Calculated properties

| Formula | System | Method | Remark | Core-level Ru 3d5/2 binding-energy shift (relative to the substrate's own line) [eV] |
|---|---|---|---|---|
| clean (110)-oriented RuAl surface | surface Ru atom (bonded to 6 Al and 4 Ru, and to 2 C of the adsorbate; 0.2 Å above the adsorbate-free surface's top heavy atom; one of 2 alike) beside intact adsorbed Cr(CO)6, at a coverage of 1.00/nm² | PBEsol ΔSCF on r2SCAN+rVV10 geometries | its lab check passed, but had no case like this; at best metastable, as a reacted form is lower | 0.51 |